Calculated properties

LDA run on Al12Mg16Sc [I-43m], tin replacing magnesium (16-fold site), 1 in 16 finished: DOS within ~0.4 eV of E_F = 0.384 states/eV per atom
LDA run on HfSe6TiZr [P3m1], bromine replacing selenium (site 5 of 6), 4.17% Br finished: DOS within ~0.4 eV of E_F = 0.266 states/eV per atom
PBE run on EuO3Ti [I4/mcm] finished: DOS within ~0.4 eV of E_F = 0.809 states/eV per atom, spin polarization P close to the Fermi level = 69.77 %, maximum local spin moment = 6.570 Bohr magnetons
PBEsol run on CoNi3Si8 [Pm-3m], neutral cobalt self-interstitial, 24-atom cell finished: DOS within ~0.4 eV of E_F = 0.202 states/eV per atom
PBEsol run on ordered Hf0.2Zr0.8 [P-6m2], neutral hafnium vacancy, 40-atom cell finished: DOS within ~0.4 eV of E_F = 1.109 states/eV per atom
r²SCAN run on GeSi4C [P3m1], neutral O interstitial, 24-atom cell finished: DOS within ~0.4 eV of E_F = 0.072 states/eV per atom
PBE run on ordered PtGe0.25Si0.75 [Pm], zinc replacing silicon (site 1 of 3), 8.33% Zn finished: DOS within ~0.4 eV of E_F = 0.243 states/eV per atom
r²SCAN run on Ga3Hf5 [P63/mcm] finished: DOS within ~0.4 eV of E_F = 0.632 states/eV per atom
LDA run on Co3O6PdPt2 [C2/m] finished: DOS within ~0.4 eV of E_F = 0.340 states/eV per atom
GFN1-xTB (tight binding) run on NbO8Ti3 [Cmmm] finished: DOS within ~0.4 eV of E_F = 0.604 states/eV per atom
PBE run on ordered CdSe0.5S0.5 [P4/mmm] (remark: doubtful) finished: DOS within ~0.4 eV of E_F = 0.117 states/eV per atom
LDA run on Al5In [P2/m] finished: DOS within ~0.4 eV of E_F = 0.386 states/eV per atom
PBE run on CNNb2 [R-3m] finished: DOS within ~0.4 eV of E_F = 0.332 states/eV per atom
PBE run on Li2CdPd [Fm-3m], In substituting for Cd, 25% In (remark: doubtful) finished: DOS within ~0.4 eV of E_F = 0.304 states/eV per atom
PBEsol run on ordered W0.125Mo0.875N [P-6m2], boron replacing nitrogen (site 4 of 4), 3.12% B finished: DOS within ~0.4 eV of E_F = 0.382 states/eV per atom
PBEsol run on In2GaAs2Sb [P3m1], Sn substituting for In (next to 4 As), 25% Sn finished: DOS within ~0.4 eV of E_F = 0.203 states/eV per atom
AM05 run on CHf5N5Ta [P3m1] finished: DOS within ~0.4 eV of E_F = 0.283 states/eV per atom
PBE run on Ir3O8Ti [P2/m] finished: DOS within ~0.4 eV of E_F = 0.426 states/eV per atom
PBEsol run on ZnAl2 [P-3m1], Cd substituting for Al (next to 12 Al), 1 in 16 finished: DOS within ~0.4 eV of E_F = 0.372 states/eV per atom
r²SCAN run on NiAl [R-3m], neutral H interstitial, under +1.6% of biaxial strain in the (0001) plane ({111} on the underlying cubic axes), 32-atom cell finished: DOS within ~0.4 eV of E_F = 0.420 states/eV per atom
PBEsol run on Al5Ni2 [P63/mmc] finished: DOS within ~0.4 eV of E_F = 0.355 states/eV per atom
r²SCAN run on polydymite (Ni3S4), neutral nickel vacancy (6-fold site), 28-atom cell finished: DOS within ~0.4 eV of E_F = 0.570 states/eV per atom
PBE run on TaSnS2 [P63/mmc] (remark: doubtful: the k-mesh, or the interpolation on it, may be too coarse) finished: DOS within ~0.4 eV of E_F = 0.273 states/eV per atom
LDA run on K2P3Pb [R-3m] (remark: doubtful) finished: DOS within ~0.4 eV of E_F = 0.332 states/eV per atom